ScI3(ad) → ScI2(ad) + I(ad) on Al/Sc-terminated Al3Sc(111) precovered with 10.3 × 10¹⁴ Sc atoms/cm², slab cell with a surface area of 1.16 nm²; rev-vdW-DF2 (remark: the saddle has no imaginary mode on a rigid slab); TS Sc···I distance (bond cleavage) 3.45 Å; Q_ads^TS (Bader, net) -1.86 e; ZPE correction to the forward barrier -0.01 eV